Relaxed structures from a DFT study of Fe on Al's site at the As core of the 30° Shockley partial in AlAs (F-43m)

They can include metastable forms and reference structures, such as a clean host or a free molecule. Learned potentials proposed many of the starting structures, and made any amorphous part.

The defect in the dipole's cell (Al287As288Fe, charge -1, net moment 4 μB), relaxed in r2SCAN:
576
Lattice="21.4726 -19.6914 0.9582 20.3661 19.6914 -0.876 0 0 16.0645" pbc="T T T"
As 12.512 9.417 -0.382
Al 14.848 10.228 -0.258
Al 28.768 10.239 -0.31
As 17.211 6.133 -0.212
As 24.184 6.131 -0.177
Al 19.534 6.946 -0.176
Al 26.496 6.947 -0.231
As 19.512 9.406 -0.188
As 26.465 9.403 -0.232
Al 21.833 10.222 -0.181
As 14.877 12.693 -0.23
Al 17.21 13.509 -0.153
Al 24.151 13.501 -0.172
Al 24.253 3.674 -0.122
As 21.836 12.681 -0.143
As 17.277 15.969 -0.062
As 24.176 15.958 -0.093
Al 15.183 0.386 0.034
Al 22.063 0.398 0.024
Al 19.611 16.805 -0.038
As 12.957 -0.494 0.093
Al 26.907 -2.861 0.221
Al 13.021 -2.914 0.307
As 29.342 -6.95 0.38
As 31.693 -3.596 0.369
Al 10.742 -6.293 0.473
Al 31.671 -6.081 0.471
As 10.778 -3.889 0.489
As 8.401 -7.013 0.6
Al 6.111 -2.894 0.721
Al 34.048 -2.819 0.827
As 6.144 -0.426 0.874
Al 3.911 0.443 0.967
As 41.28 -0.422 1.068
Al 38.981 0.41 1.132
As 34.213 -0.375 1.227
As 4.236 2.888 1.208
Al 6.602 3.681 1.268
As 6.655 6.146 1.371
Al 34.545 3.75 1.478
As 34.585 6.199 1.514
Al 9.003 6.932 1.542
As 11.433 2.798 1.639
As 32.237 3.021 1.635
Al 11.347 10.265 1.603
As 13.701 6.13 1.697
Al 29.954 7.009 1.659
As 29.938 9.453 1.68
As 9.575 -0.618 1.8
Al 13.75 3.663 1.763
Al 27.722 3.682 1.827
As 20.704 6.131 1.839
As 27.662 6.143 1.77
Al 16.031 6.947 1.782
Al 23.021 6.946 1.831
As 16.02 9.41 1.762
As 22.991 9.403 1.823
Al 18.348 10.225 1.818
Al 25.306 10.218 1.785
As 25.299 12.673 1.819
As 30.081 -0.428 1.918
As 18.45 2.858 1.881
As 25.418 2.858 1.891
Al 20.767 3.673 1.897
As 18.365 12.687 1.857
Al 20.688 13.508 1.875
Al 23.062 16.804 1.941
As 23.254 -0.422 2.034
Al 11.784 0.368 2.026
Al 18.6 0.404 2.049
Al 25.559 0.402 2.001
As 20.742 15.969 1.963
As 16.303 -0.418 2.092
As 18.76 -16.818 2.21
Al 21.075 -15.987 2.171
As 21.144 -13.527 2.248
Al 21.138 -6.148 2.249
As 21.079 -3.692 2.178
Al 16.434 -2.872 2.213
Al 23.395 -2.876 2.18
Al 16.527 -12.69 2.309
Al 23.468 -12.708 2.254
As 16.531 -10.235 2.334
As 23.492 -10.246 2.281
Al 18.844 -9.421 2.287
Al 25.82 -9.432 2.322
As 18.822 -6.964 2.268
As 25.812 -6.97 2.294
As 14.146 -3.725 2.324
As 28.098 -3.688 2.269
Al 30.421 -2.829 2.305
Al 32.213 0.669 2.302
Al 14.184 -6.173 2.36
Al 28.14 -6.146 2.363
Al 9.566 -3.004 2.417
As 30.496 -10.277 2.462
Al 11.894 -9.449 2.469
As 11.88 -7.004 2.502
As 32.84 -6.945 2.51
Al 7.241 -6.204 2.62
Al 35.184 -6.159 2.726
As 7.255 -3.758 2.681
As 35.241 -3.698 2.816
Al 7.505 0.405 2.762
Al 37.595 -2.886 2.912
As 2.838 -0.422 2.984
Al 0.55 0.419 3.039
As 37.819 -0.431 3.117
Al 35.518 0.374 3.217
As 7.814 2.824 3.268
As 35.664 2.856 3.446
Al 33.432 6.997 3.544
Al 10.192 3.58 3.581
As 10.181 6.07 3.579
As 12.512 9.414 3.635
Al 31.143 3.824 3.676
As 31.102 6.257 3.664
Al 12.509 6.934 3.683
Al 28.78 10.247 3.704
As 14.938 2.851 3.818
As 28.887 2.86 3.824
As 17.208 6.129 3.806
As 24.19 6.135 3.837
Al 19.533 6.945 3.841
Al 26.501 6.958 3.782
As 19.514 9.406 3.828
As 26.471 9.415 3.782
Al 14.846 10.231 3.759
Al 21.835 10.225 3.835
As 14.869 12.698 3.789
Al 24.165 13.509 3.843
As 21.945 2.857 3.914
Al 17.267 3.668 3.873
Al 24.252 3.677 3.891
As 21.847 12.687 3.872
Al 17.203 13.509 3.867
As 24.218 15.974 3.921
As 19.796 -0.42 4.049
As 26.688 -0.421 4.043
Al 22.092 0.402 4.031
Al 28.992 0.382 3.962
As 17.259 15.97 3.963
Al 19.591 16.803 3.983
Al 15.08 0.399 4.067
As 22.221 -16.81 4.174
Al 17.6 -15.995 4.232
Al 24.554 -15.983 4.181
As 17.61 -3.699 4.215
As 24.575 -3.696 4.21
Al 19.913 -2.875 4.179
Al 26.896 -2.868 4.244
As 12.747 -0.433 4.183
As 17.669 -13.53 4.302
As 24.627 -13.522 4.266
Al 19.984 -12.706 4.263
Al 26.963 -12.709 4.326
As 20.001 -10.245 4.292
As 26.996 -10.242 4.344
Al 22.322 -9.427 4.286
As 22.306 -6.968 4.265
Al 17.663 -6.153 4.28
Al 24.631 -6.154 4.288
Al 12.961 -2.884 4.308
As 13.069 -10.254 4.446
Al 15.377 -9.432 4.358
Al 29.333 -9.424 4.446
As 15.358 -6.983 4.351
As 29.345 -6.946 4.395
As 31.707 -3.587 4.38
Al 10.693 -6.148 4.498
Al 31.676 -6.077 4.484
As 10.648 -3.664 4.517
As 8.396 -6.994 4.615
Al 6.177 -2.898 4.731
Al 34.085 -2.85 4.829
As 6.425 -0.432 4.837
Al 32.282 0.668 4.891
Al 4.092 0.413 4.954
As 41.212 -0.424 5.1
Al 38.918 0.412 5.169
As 4.265 2.872 5.215
As 34.422 -0.442 5.261
Al 6.617 3.676 5.271
As 6.663 6.142 5.375
Al 34.568 3.755 5.479
As 34.593 6.203 5.534
Al 9.007 6.932 5.552
Al 11.346 10.267 5.618
As 11.393 2.786 5.691
As 32.279 2.999 5.656
As 13.692 6.117 5.72
Al 29.949 7.018 5.689
As 29.936 9.461 5.701
Al 13.737 3.647 5.798
Al 27.713 3.687 5.816
As 27.658 6.147 5.784
Al 16.027 6.941 5.8
Al 23.024 6.945 5.845
As 16.018 9.405 5.776
As 22.992 9.403 5.839
Al 18.347 10.222 5.833
Al 25.307 10.215 5.802
As 25.296 12.67 5.84
As 18.461 2.86 5.898
As 25.411 2.86 5.904
Al 20.776 3.674 5.913
As 20.708 6.132 5.854
As 18.367 12.684 5.869
Al 20.691 13.508 5.887
Al 23.068 16.809 5.944
As 16.328 -0.423 6.047
As 30.276 -0.362 5.96
Al 18.622 0.405 6.032
Al 25.529 0.402 6.032
As 20.747 15.969 5.969
As 23.234 -0.425 6.062
As 18.744 -16.816 6.227
Al 21.063 -15.985 6.189
As 21.078 -3.694 6.202
Al 16.44 -2.878 6.21
Al 23.393 -2.878 6.2
As 21.139 -13.524 6.265
Al 16.534 -12.689 6.327
Al 23.462 -12.699 6.271
As 23.492 -10.238 6.297
Al 18.847 -9.421 6.307
Al 25.821 -9.423 6.34
As 18.823 -6.965 6.292
As 25.82 -6.959 6.31
Al 21.138 -6.15 6.269
As 14.144 -3.717 6.293
As 28.123 -3.665 6.281
Al 30.451 -2.793 6.317
Al 11.662 0.385 6.261
As 16.535 -10.235 6.359
Al 14.188 -6.171 6.356
Al 28.15 -6.13 6.377
As 30.497 -10.278 6.475
Al 11.895 -9.454 6.454
As 11.885 -7.01 6.453
As 32.837 -6.944 6.527
Al 7.239 -6.214 6.648
Al 9.543 -3.01 6.646
As 7.235 -3.769 6.733
Al 35.18 -6.157 6.752
As 35.228 -3.695 6.857
Al 37.58 -2.879 6.94
As 2.87 -0.415 6.93
Al 0.573 0.419 7.008
Al 7.371 0.438 6.972
As 37.768 -0.42 7.177
As 9.545 -0.603 7.264
Al 35.467 0.434 7.306
As 7.781 2.861 7.303
As 35.664 2.893 7.475
Al 10.173 3.605 7.63
As 10.172 6.089 7.599
Al 33.426 7.006 7.559
As 12.512 9.42 7.65
Al 31.121 3.762 7.667
As 31.111 6.213 7.671
Al 12.507 6.942 7.703
Al 28.771 10.24 7.723
As 14.964 2.858 7.835
As 28.853 2.885 7.83
As 17.216 6.141 7.822
Al 26.498 6.948 7.802
As 19.514 9.409 7.845
As 26.466 9.404 7.8
Al 14.85 10.229 7.775
As 14.878 12.693 7.802
Al 29.027 0.435 7.913
As 21.945 2.856 7.935
Al 17.282 3.683 7.887
Al 24.255 3.675 7.911
As 24.186 6.132 7.855
Al 19.54 6.95 7.856
Al 21.835 10.224 7.851
As 21.837 12.683 7.889
Al 17.211 13.509 7.88
Al 24.152 13.501 7.861
As 24.176 15.96 7.939
As 26.727 -0.411 8.031
As 17.277 15.97 7.971
Al 19.611 16.805 7.995
As 12.995 -0.458 8.146
As 19.764 -0.417 8.072
Al 15.24 0.412 8.064
Al 22.069 0.399 8.056
As 22.227 -16.811 8.18
Al 24.56 -15.984 8.185
As 17.592 -3.691 8.233
As 24.585 -3.69 8.225
Al 19.901 -2.872 8.196
Al 17.607 -15.988 8.257
As 17.672 -13.526 8.322
As 24.629 -13.523 8.272
Al 19.986 -12.704 8.283
Al 26.966 -12.717 8.336
As 20.006 -10.244 8.31
Al 22.326 -9.425 8.305
As 22.313 -6.966 8.283
Al 17.652 -6.148 8.298
Al 24.636 -6.149 8.304
Al 13.022 -2.919 8.322
Al 26.908 -2.861 8.253
As 26.996 -10.247 8.357
Al 15.365 -9.423 8.374
As 15.34 -6.968 8.368
As 29.341 -6.947 8.409
As 31.692 -3.595 8.4
As 13.05 -10.231 8.465
Al 29.33 -9.423 8.457
Al 10.748 -6.301 8.507
Al 31.671 -6.08 8.502
As 10.782 -3.891 8.519
As 8.405 -7.011 8.633
Al 6.111 -2.896 8.755
Al 34.048 -2.819 8.859
As 6.158 -0.424 8.901
Al 3.918 0.444 8.998
As 41.279 -0.422 9.103
Al 38.98 0.41 9.165
As 4.236 2.89 9.239
As 34.212 -0.375 9.26
Al 6.599 3.687 9.306
As 6.653 6.152 9.4
Al 34.545 3.75 9.51
As 34.585 6.199 9.548
Al 8.999 6.949 9.571
Al 11.347 10.269 9.635
As 11.437 2.819 9.687
As 32.237 3.022 9.668
As 13.705 6.14 9.733
Al 29.955 7.011 9.692
As 29.939 9.457 9.713
As 9.614 -0.606 9.799
Al 13.759 3.676 9.81
As 27.663 6.145 9.803
Al 16.036 6.953 9.818
As 16.023 9.415 9.795
Al 25.31 10.221 9.817
As 18.457 2.862 9.919
As 25.419 2.86 9.924
Al 20.773 3.676 9.931
Al 27.722 3.684 9.86
As 20.707 6.134 9.872
Al 23.024 6.948 9.864
As 22.994 9.406 9.855
Al 18.35 10.228 9.851
As 18.367 12.69 9.889
As 25.303 12.678 9.852
Al 20.691 13.51 9.908
As 30.08 -0.427 9.95
Al 25.56 0.403 10.034
As 20.744 15.97 9.995
Al 23.065 16.806 9.976
As 16.316 -0.413 10.124
As 23.255 -0.421 10.068
Al 11.816 0.4 10.098
Al 18.611 0.408 10.079
As 18.76 -16.818 10.243
Al 21.075 -15.987 10.204
As 21.08 -3.691 10.212
Al 16.436 -2.868 10.241
Al 23.396 -2.875 10.213
As 21.144 -13.526 10.281
Al 16.528 -12.689 10.343
Al 23.468 -12.707 10.288
As 23.492 -10.246 10.314
Al 18.845 -9.42 10.32
As 18.823 -6.964 10.303
As 25.812 -6.969 10.327
Al 21.139 -6.148 10.282
As 28.098 -3.687 10.301
Al 30.421 -2.829 10.337
Al 32.213 0.669 10.335
As 16.532 -10.235 10.368
Al 25.82 -9.431 10.356
Al 14.182 -6.159 10.388
Al 28.141 -6.146 10.395
As 14.141 -3.704 10.351
As 30.494 -10.265 10.489
Al 11.895 -9.444 10.504
As 11.881 -6.997 10.54
As 32.841 -6.942 10.542
Al 9.576 -3.004 10.451
Al 7.246 -6.199 10.654
As 7.262 -3.75 10.711
Al 35.185 -6.157 10.759
As 35.241 -3.696 10.848
Al 7.518 0.419 10.787
Al 37.596 -2.886 10.944
As 2.846 -0.421 11.015
As 37.818 -0.43 11.15
Al 0.555 0.419 11.07
Al 35.517 0.374 11.249
As 7.821 2.836 11.293
As 35.665 2.857 11.478
Al 10.195 3.621 11.631
As 10.175 6.102 11.599
Al 33.432 6.999 11.576
Al 31.143 3.825 11.709
As 31.102 6.258 11.697
Al 12.51 6.944 11.72
As 12.514 9.422 11.667
Al 28.782 10.254 11.737
As 17.212 6.134 11.84
Al 26.502 6.961 11.815
As 26.474 9.418 11.815
Al 14.848 10.235 11.792
As 14.87 12.702 11.821
As 14.942 2.857 11.854
As 21.946 2.858 11.949
As 28.887 2.86 11.857
Al 17.266 3.673 11.908
Al 24.253 3.678 11.924
As 24.191 6.137 11.87
Al 19.536 6.948 11.874
As 19.517 9.409 11.86
Al 21.838 10.228 11.868
As 21.85 12.689 11.904
Al 17.204 13.511 11.899
Al 24.168 13.513 11.877
Al 28.992 0.383 11.995
As 17.261 15.972 11.995
As 24.225 15.977 11.953
Al 19.593 16.804 12.015
As 19.793 -0.418 12.085
As 26.688 -0.421 12.076
Al 15.071 0.4 12.093
Al 22.089 0.402 12.065
As 22.223 -16.81 12.205
Al 24.555 -15.983 12.215
As 17.606 -3.695 12.248
As 24.575 -3.696 12.244
Al 19.909 -2.873 12.211
As 12.759 -0.394 12.228
Al 17.601 -15.995 12.265
As 17.669 -13.53 12.335
As 24.629 -13.522 12.298
Al 19.984 -12.706 12.296
As 20.002 -10.244 12.325
Al 22.322 -9.426 12.319
As 22.307 -6.967 12.299
Al 24.631 -6.154 12.321
Al 17.66 -6.149 12.312
Al 26.897 -2.868 12.277
Al 12.959 -2.836 12.338
Al 26.965 -12.709 12.361
As 26.997 -10.242 12.376
Al 15.375 -9.425 12.388
As 15.354 -6.974 12.38
As 29.346 -6.944 12.427
As 31.707 -3.586 12.412
As 13.069 -10.251 12.479
Al 29.333 -9.422 12.479
Al 10.694 -6.123 12.533
Al 31.676 -6.076 12.517
As 8.4 -6.985 12.649
As 10.651 -3.637 12.558
Al 6.185 -2.892 12.768
Al 34.086 -2.849 12.862
As 6.445 -0.429 12.865
Al 32.282 0.668 12.924
Al 4.107 0.412 12.984
As 41.214 -0.423 13.13
Al 38.919 0.413 13.2
As 4.268 2.871 13.246
As 34.422 -0.441 13.293
Al 6.621 3.669 13.307
As 6.666 6.139 13.407
Al 34.568 3.755 13.511
As 34.593 6.203 13.565
Al 9.009 6.936 13.587
As 11.373 2.797 13.67
As 32.28 3 13.688
As 13.694 6.117 13.75
Al 29.949 7.02 13.721
As 29.936 9.463 13.733
Al 11.347 10.269 13.651
Al 13.699 3.639 13.822
Al 27.712 3.687 13.849
As 27.658 6.148 13.816
Al 16.024 6.942 13.832
As 16.019 9.407 13.809
Al 25.308 10.218 13.834
As 18.457 2.86 13.931
As 25.411 2.86 13.937
Al 20.772 3.674 13.947
As 20.707 6.132 13.887
Al 23.024 6.946 13.878
As 22.993 9.403 13.871
Al 18.348 10.224 13.865
As 18.368 12.685 13.901
As 25.299 12.672 13.873
Al 20.692 13.509 13.919
As 30.276 -0.362 13.993
As 20.749 15.97 14.001
Al 23.071 16.81 13.976
As 16.316 -0.419 14.083
As 23.231 -0.424 14.096
Al 18.608 0.404 14.067
Al 25.527 0.402 14.065
Al 21.064 -15.986 14.221
As 21.075 -3.693 14.234
Al 16.426 -2.872 14.242
Al 23.39 -2.877 14.233
As 18.745 -16.816 14.26
As 21.14 -13.524 14.297
Al 23.464 -12.7 14.304
As 23.493 -10.239 14.33
Al 18.846 -9.419 14.338
As 18.821 -6.963 14.324
As 25.821 -6.96 14.343
Al 21.136 -6.149 14.302
As 14.132 -3.708 14.324
As 28.123 -3.666 14.314
Al 30.452 -2.793 14.349
Fe 11.606 0.414 14.284
Al 16.533 -12.686 14.358
As 16.533 -10.232 14.389
Al 25.823 -9.424 14.374
Al 14.183 -6.157 14.385
Al 28.151 -6.131 14.411
As 30.497 -10.274 14.509
Al 11.894 -9.446 14.486
As 11.882 -7.002 14.484
As 32.838 -6.942 14.559
Al 7.241 -6.204 14.681
Al 9.547 -2.952 14.696
Al 35.18 -6.156 14.785
As 7.246 -3.761 14.767
As 35.228 -3.695 14.89
Al 37.58 -2.878 14.972
As 2.873 -0.414 14.957
Al 0.576 0.419 15.037
Al 7.398 0.41 15.021
As 37.768 -0.419 15.209
As 9.588 -0.561 15.315
Al 35.468 0.434 15.337
As 7.778 2.848 15.335
As 35.664 2.893 15.507
Al 10.177 3.588 15.622
As 10.171 6.081 15.631
Al 33.426 7.007 15.589
Al 31.121 3.762 15.699
As 31.111 6.212 15.702
Al 12.504 6.937 15.729
Al 29.027 0.435 15.945
As 14.945 2.841 15.855
As 28.853 2.885 15.862
Al 17.26 3.673 15.916
As 21.942 2.854 15.967
As 19.756 -0.417 16.106
As 26.726 -0.411 16.062
As 22.229 -16.811 16.212
Al 24.563 -15.986 16.217
Al 19.895 -2.871 16.228
Al 17.607 -15.988 16.289
As 24.632 -13.525 16.304
Al 19.986 -12.704 16.314
As 20.006 -10.243 16.341
Al 22.325 -9.425 16.336
As 22.312 -6.966 16.314
Al 17.648 -6.145 16.329
Al 24.635 -6.149 16.336
As 17.586 -3.69 16.263
As 24.584 -3.691 16.257
As 17.672 -13.525 16.353
Al 26.97 -12.721 16.368
As 26.998 -10.251 16.39
Al 15.364 -9.421 16.404
As 15.337 -6.967 16.396
As 13.049 -10.23 16.494
Al 29.332 -9.428 16.494
